{"compound": "C18H18ClFeN", "space_group": "P-1", "method": "r²SCAN+rVV10", "2p orbital population per C atom (occupied states)": 2.8, "DOS-weighted average of E − E_VBM over occupied C 2p states [eV]": -5.41, "3p orbital population per Cl atom (occupied states)": 5.1, "DOS-weighted average of E − E_VBM over occupied Cl 3p states [eV]": -4.18}
{"compound": "CeFe9Si4", "space_group": "I4/mcm", "method": "r²SCAN", "5d orbital population per Ce atom (occupied states)": 2.5, "barycentre of the filled part of the Ce 5d band referenced to the Fermi energy [eV]": -2.58, "4f orbital population per Ce atom (occupied states)": 1.1, "barycentre of the filled part of the Ce 4f band referenced to the Fermi energy [eV]": -0.45, "3d orbital population per Fe atom (occupied states)": 6.8, "barycentre of the filled part of the Fe 3d band referenced to the Fermi energy [eV]": -2.66}